DFT results

formula & theory & remark & hopping barrier on the upper terrace [eV] & hopping barrier along the step's foot [eV] & barrier for descending the step by a hop, from its upper edge [eV] & Ehrlich-Schwoebel barrier by a hop (descent saddle less terrace saddle) [eV] & barrier for descending the step by exchange, from its upper edge [eV] & Ehrlich-Schwoebel barrier by exchange (descent saddle less terrace saddle) [eV] \\
\hline
single Cu adatom at an A-type step on Cu(111) with Ta in every other edge site & PBEsol & the same calculation in r2SCAN+rVV10 missed its lab check on barriers; the added element's arrangement is assumed & 0.065 & 0.376 & 0.371 & -0.011 & 0.079 & -0.303 \\